First-principles data

## Ca2PtAu (Fm-3m), neutral Au-on-Pt antisite, 32-atom cell, from the pure elements
PET-OMat-S (machine-learned potential) results
E_form: 0.17 eV